With r2SCAN+rVV10, we obtain for cubic GaAs(110) on top of orthorhombic SrGd2O4(001) a work of separation of 0.832 J m⁻², a minimum interfacial distance of 1.89 Å and an interfacial dipole energy of 1.86 eV.